Task: estimate the r2SCAN result for migration of the gold vacancy in face-centered cubic gold (path: a nearest-neighbour hop) (remark: the same calculation in PBEsol missed its lab check).
Answer: lowest eigenvalue of the saddle-point elastic dipole tensor relative to the orientation-averaged ground state (positive for lattice expansion) 0.8 eV, intermediate principal value of the saddle-point elastic dipole tensor relative to the orientation-averaged ground state (positive = expansive) 1.6 eV and largest principal value of the saddle-point elastic dipole tensor relative to the orientationally averaged ground-state dipole tensor (positive for lattice expansion) 5.5 eV

Q: What does r2SCAN on r2SCAN+rVV10 geometries give for a Cl atom (bonded to 3 Ir of the surface; one of 2 alike) of reacted SOCl2 (split into OS (on Ir) and 2 × Cl (on Ir)) on pristine iridium (111) substrate (coverage 0.98 per nm²) (remark: other products may be lower)?
A: The Bader charge on Cl in the ground state is -0.36 e, the Bader charge of Cl with the core hole (hole charge included) is 0.01 e and the Bader electron gain ΔN of the adsorbate in response to core ionization (overestimates the transferred charge) is 0.68.

Q: What does RPBE give for the Si adatom on Si-terminated W5Si3-type W5Si3(110) (ideal cut) (remark: the same calculation in r2SCAN missed its lab check on pure metals' adatoms; another, rearranged cut of this plane is lower)?
A: The migration barrier along [001] is 0.48 eV, the diffusion activation energy parallel to [001], including the defect formation energy, for the stoichiometric crystal at 300 °C is 1.35 eV, the saddle-point energy for migration along [001] relative to the path's lowest metastable state is 0.38 eV, the migration energy perpendicular to [001] is 1.01 eV and the activation energy for diffusion perpendicular to [001] (formation + migration), stoichiometric crystal at 300 °C is 1.88 eV.

Task: estimate the RPBE on r2SCAN geometries result for migration of the silicon vacancy in tungsten disilicide (WSi<sub>2</sub>) (No. 139) (self-diffusion) (remark: not checked against measurements; activation energies built on it missed their lab check).
Answer: migration energy in the (001) plane 0.62 eV and upper bound on the migration barrier for three-dimensional diffusion 1.15 eV

Q: What does r2SCAN give for As solute atom at an N lattice site near the I2 SF on (0001) of indium nitride (InN) (No. 186) (charge 0) (remark: not checked against measurements)?
A: The ΔE<sub>seg</sub> (site adjacent to the fault plane, nearest position, negative = segregation favored) is -0.145 eV and the change in fault energy per 1% of sites, estimated for a dilute random solid solution is -1.9 mJ/m².

Task: estimate the transition-state theory on rev-vdW-DF2//r2SCAN+rVV10 result for the reaction EtOH → C2H5O* + H* (by C-H scission; EtOH = ethanol) on clean (0001) surface of cobalt (0.84 nm² cell, gas at 10 Pa) (remark: this method missed its lab check on sticking probabilities).
Answer: decadic logarithm of the rate coefficient in s⁻¹ for reaction out of the adsorbed state at 250 °C 5.2

Task: estimate the LAK on r2SCAN geometries result for an O atom (bonded to 2 Ga and 1 Zn; 3.94 Å from the defect) at an O vacancy (charge 0; the missing O was bonded to 3 In and 1 Zn; nearest metals In at 1.5 Å, In at 2.0 Å, In at 2.4 Å, Zn at 2.5 Å and Zn at 3.1 Å) in InGaZnO<sub>4</sub> in the amorphous phase (remark: such values missed their lab check; a learned potential made the glass).
Answer: C_Q(¹⁷O) 3.44 MHz

Q: What does LAK on r2SCAN geometries give for an O atom (bonded to 2 In and 1 Zn; 2.91 Å from the defect) at an O vacancy (charge 0; the missing O was bonded to 2 In and 2 Zn; nearest metals In at 1.3 Å, In at 1.8 Å, Zn at 2.3 Å, Zn at 2.7 Å and Ga at 3.5 Å) in a-In–Ga–Zn–O with cation ratio In:Ga:Zn = 2:1:1 (remark: such values missed their lab check; a learned potential made the glass; includes a lasting rearrangement of the glass)?
A: The C_Q(¹⁷O) is 3.37 MHz.

Q: What does r2SCAN+rVV10 give for the reaction PH3(g) → PH2* + H* (dissociative adsorption) at two neighbouring top atoms (bare Si and bare Si) on otherwise H-passivated Si(111) surface (1.15 nm² cell) (remark: not checked against measurements)?
A: The adsorption energy before reaction, E(adsorbed) − E(separated) is -1.03 eV and the reaction energy relative to the separated reactants is -2.62 eV.

Task: estimate the r2SCAN ΔSCF on HSE06 geometries result for a C atom (bonded to 1 H at 1.09 Å and 3 Si at 2.00 to 2.02 Å; 3.0 Å from the defect's centre; 0.5 Å into the amorphous SiO2 from the interface at the Si face (0001) of 4H-SiC) at an O vacancy (charge 0; 2.0 Å into the amorphous SiO2 from the interface at the Si face (0001) of 4H-SiC) in a stack of nitrided SiO2 on the polar faces of 4H-SiC (remark: atoms' shifts narrowly missed their lab check; one small model of the interface; includes this model's interface dipole).
Answer: C 1s BE shift (reference: mean peak position inside defect-free 4H-SiC) 0.61 eV

Task: estimate the r2SCAN result for an In atom (neighbours O at 2.10, 2.13, 2.13, 2.16 and 2.27 Å; nearest metal Ga at 3.26 Å; 5.17 Å from the defect) at an O vacancy (charge +1; the missing O was bonded to 1 Ga and 2 Zn; nearest metals Zn at 1.6 Å, Ga at 2.0 Å, Zn at 2.2 Å, Ga at 3.2 Å and In at 3.6 Å) in a-In–Ga–Zn–O with cation ratio In:Ga:Zn = 1:4:1 (remark: not checked against measurements; a learned potential made the glass; this method's Ga and In couplings were 30 to 70% too small in two measured radicals; the isotropic part lacks core polarization; this form is never the stable one in HSE06).
Answer: isotropic part of the ¹¹⁵In hyperfine tensor 73.4 MHz, smallest-magnitude principal value of the ¹¹⁵In hyperfine tensor 70.3 MHz, ¹¹⁵In hyperfine interaction along the principal axis of second-strongest coupling 70.7 MHz and ¹¹⁵In hyperfine interaction along the principal axis of strongest coupling 79.3 MHz

Task: estimate the r2SCAN+rVV10 with PBEsol's Born charges and ε∞ result for perovskite SrTiO3 with 3 Hf for Ti in 8 formula units (one quasi-random cell, stress-free, space group P1, pseudocubic axes a ≤ b ≤ c, single domain at 0 K and fixed strain) (remark: this method missed its lab check; the cell is polar, so this may be a frozen ferroelectric's response; omits the quantum motion that keeps real SrTiO3 non-polar).
Answer: mean static relative permittivity 68.8, static relative permittivity along the a axis 75.4, static ε<sub>r</sub> along b 77.4 and static ε<sub>r</sub> along c 53.5